Simulation summary

r²SCAN predicts that Li2MnOF3 (C2/m) has a total magnetic moment per atom of 0.6 Bohr magnetons per atom.
r2SCAN+rVV10 predicts that Y<sub>2</sub>FeAl<sub>3</sub> (#166) has a total magnetic moment per atom of 0.4 Bohr magnetons per atom.